DFT results

When Mg₃MnS₄ in P4̄3m, no. 215 is calculated with HSE06, the ΔEf is -1.5 eV per atom. When Ag₂CuTaTe₄ in P4̄2m, no. 111 is calculated with r2SCAN+rVV10, the theoretical density is 6.78 g cm⁻³, the decomposition energy (negative if stable) is -4 meV per atom and the cohesive energy per atom is 3.85 eV per atom. We ran derived from the RPA on formation and cohesion (on r2SCAN's orbitals) on lanthanum magnesium titanate (La₂MgTiO₆) in P2₁/c, no. 14 and found that its RPA formation energy per O atom is -5.86 eV. We ran r²SCAN on YSb3S6 in P21/m and found that its calculated smallest valence-to-conduction band separation at the same k-point is 1.19 eV. When CuLa₃S₇Si in P6₃, no. 173 is calculated with AMSET (on r2SCAN's bands), the μe in the photovoltaic cell is 10.6 cm2/V·s and the hole mobility in the cell is 2.2 cm2/V·s. When Ca₂PbSnTe₄ in I4̄m2, no. 119 is calculated with HSE06, the calculated band gap is 1.3 eV. We ran derived from G₀W₀@r2SCAN on B₂Se₄Sr in I422, no. 97 and found that its calculated G0W0 direct quasiparticle gap is 3.41 eV. When KCuMg3V3O12 in C2/c is calculated with r2SCAN+U, the total magnetic moment per atom is 0.0 Bohr magnetons per atom. When the (110) Co₂Re surface in Fd3̄m, no. 227 is calculated with r²SCAN, the specific surface energy is 3.0 J/m^2. Measurements on Nb2SnC (P63/mmc) find a density of 8.4 g/cm³ (theoretical density from lattice parameters). When niobium tin carbide MAX phase is calculated with r²SCAN, the theoretical density is 8.26 g cm⁻³, the decomposition energy (negative if stable) is -32 meV per atom, the cohesive energy per atom is 6.42 eV per atom and the DOS at the Fermi level is 0.41 per eV per atom. When the (112) surface of Hf2Ga in I4/mcm is calculated with r²SCAN, the specific surface energy is 2.0 J/m^2. When Al₄O₉V₂ in P3̄c1, no. 165 is calculated with r2SCAN+U+rVV10, the ΔEf is -3.1 eV per atom. When triclinic dibasic calcium phosphate in P1, no. 1 is calculated with r²SCAN, the total magnetic moment per atom is 0.0 Bohr magnetons per atom. We ran r²SCAN on Hf3TiN4 in Pm-3m and found that its theoretical density is 11.89 g cm⁻³, its decomposition energy (negative if stable) is 42 meV per atom, its cohesive energy per atom is 7.25 eV per atom and its DOS at the Fermi level is 0.35 per eV per atom. When HfPt₂Si in Cmcm, no. 63 is calculated with r²SCAN, the total magnetic moment per atom is 0.0 Bohr magnetons per atom. We ran PBEsol+DMFT at 600 K with a fixed double counting, paramagnetic on Al₄Fe₃Mn in P4/mmm, no. 123 and found that its calculated paramagnetic-phase band gap from dynamical mean-field theory is 0.0 eV, its largest DMFT instantaneous local moment m_inst along the spin quantisation axis is 2.89 μB and its largest persistent on-site moment along one axis in the paramagnetic DMFT solution is 2.45 μB. When Nb₅Te₄ in I4/m, no. 87 is calculated with r²SCAN, the shear modulus G is 41 GPa and the modulus of elasticity in tension is 105 GPa. When CdSnSbP in Cc is calculated with r2SCAN+rVV10, the ΔEf is -0.1 eV per atom. We ran r2SCAN+U on hafnium titanate (HfTiO₄) in P1̄, no. 2 and found that its V/N is 11 Å³/atom. When the (11-20) surface of LiMgH3 in R3c is calculated with r²SCAN, the specific surface energy is 0.7 J/m^2. We ran AFQMC on cohesion (with the RPA's size correction) on RaBrCl in Pnma and found that its auxiliary-field QMC cohesive energy E_coh is 4.111 eV per atom and its fraction of the cohesive energy due to electron correlation is 24 %. We ran r2SCAN+DMFT at 600 K on GaMnZn₂ in P4/mmm, no. 123 (double counting: following, bands: r2scan, kelvin: 600) and found that its relative DMFT spectral weight of the magnetic ions at the poorer gap edge (taken as 0 for no gap or a gap set by a wide band) is 0.00 %. When LiSrP3O9 in P-1 is calculated with r2SCAN+rVV10, the total magnetic moment per atom is 0.0 Bohr magnetons per atom. We ran r²SCAN on the (112̄4) BO₃SbSr₃ surface in P6₃/mmc, no. 194 and found that its specific surface energy is 0.9 J/m^2. We ran r²SCAN on Ni₂RhY₆ in Immm, no. 71 and found that its total magnetic moment per atom is 0.0 Bohr magnetons per atom. When the (021) AuY₃ surface in Pnma, no. 62 is calculated with r²SCAN, the workfunction is 3.3 eV. In experiments on InP (F-43m), the band gap is 1.34 eV (298 K). We ran GW (G₀W₀@HSE06) on zinc-blende InP in F-43m and found that its calculated band gap is 1.6 eV. When the (112̄4) AuCaP surface in P6₃/mmc, no. 194 is calculated with r²SCAN, the IP is 3.7 eV. When CuMoTi₂ in P4/mmm, no. 123 is calculated with r²SCAN, the shear modulus G is 40 GPa and the modulus of elasticity in tension is 111 GPa. When La₂SrTe₄ in I4̄2d, no. 122 is calculated with HSE06, the calculated smallest valence-to-conduction band separation at the same k-point is 1.92 eV, the theoretical density is 6.27 g cm⁻³ and the decomposition energy (negative if stable) is 7 meV per atom. Experimentally, ThS (Fm-3m) has a band gap of 0 eV (a metal, no gap). When thorium monosulphide (ThS) in Fm3̄m, no. 225 (compare: mixture) is calculated with RPBE, the Eg (RPBE) is 0.00 eV. We ran r²SCAN on BaNi2Si2 in Cmcm and found that its theoretical density is 5.23 g cm⁻³, its decomposition energy (negative if stable) is -36 meV per atom, its cohesive energy per atom is 4.73 eV per atom and its DOS at the Fermi level is 0.31 per eV per atom.